With r²SCAN, we obtain for orthorhombic AlGa2N3 (Imm2, #44) ([010] axis strained by +2%, remaining dimensions unchanged) a direction-averaged hole mass m_h (harmonic mean) of 0.523 m0, a strain energy per atom of 5.285 meV per atom and a uniaxial stress σ (positive in tension) of 7.540 GPa.

With PBE, we obtain for cubic ordered AlSb0.25As0.75 (P-43m, #215) (-3% strain applied along the [001] axis) a direction-averaged hole mass m_h (harmonic mean) of 0.187 m0, a strain energy per atom of 4.580 meV per atom and a uniaxial stress σ (positive in tension) of -1.868 GPa.

Calculations on monoclinic Al2As4BGa (Cm, #8) with LDA yield a direction-averaged hole mass m_h (harmonic mean) of 0.203 m0.

Calculations on K2SnGeCl6 (Pm) (+1.5% biaxial strain in the (100) plane) with r²SCAN (remark: doubtful) yield a direction-averaged hole mass m_h (harmonic mean) of 0.932 m0.

With mBJ, we obtain for orthorhombic O7Sc3Ta (C2221, #20) ((010) in-plane biaxial strain of +0.8%) (remark: doubtful) a direction-averaged hole mass m_h (harmonic mean) of 2.027 m0.

Calculations on monoclinic ordered In0.8Al0.2N (C2/m, #12) ((001) in-plane biaxial strain of -2%) with PBE+D3 yield a direction-averaged hole mass m_h (harmonic mean) of 0.496 m0.

With PBEsol, we obtain for spinel N4Si3 ((001) in-plane biaxial strain of -1.2%) (remark: doubtful) a direction-averaged hole mass m_h (harmonic mean) of 0.689 m0.

With r²SCAN+rVV10, we obtain for Hf3ZrS6Se2 (Pm) (+3% biaxial strain in the (001) plane) a direction-averaged hole mass m_h (harmonic mean) of 0.639 m0.